crystal	system	method	remark	result
amorphous In-Ga-Zn oxide (In:Ga:Zn = 4:2:3)	O atom (neighbours Zn at 2.05 Å (which has 4 O), In at 2.14 Å (5 O), In at 2.17 Å (6 O), In at 2.27 Å (5 O); 2.54 Å from the defect) at an O vacancy (charge 0; the missing O was bonded to 3 In and 1 Zn; nearest metals In at 1.7 Å, In at 2.1 Å, Zn at 2.4 Å, In at 2.7 Å and Zn at 3.1 Å)	r²SCAN with a full core hole	such values missed their lab check; a learned potential made the glass; it may ionize in a larger cell	O K-edge onset energy relative to that of the same atom in the defect-free cell -0.19 eV; shift of the intensity-weighted mean energy of the O K-edge absorption vs. the same atom with the defect absent 0.15 eV
substitutional nitrogen impurity (N_O) in amorphous In-Ga-Zn-O of composition In:Ga:Zn = 2:1:3	charge -1, as a nitride ion, with N bonded to Zn at 1.89 Å, Zn at 1.91 Å, In at 2.05 Å, In at 2.20 Å	r²SCAN	a learned potential made the glass	largest harmonic vibrational wavenumber with only the defect atoms free to move 713 cm⁻¹; net atomic charge of that N from Bader analysis -1.52 e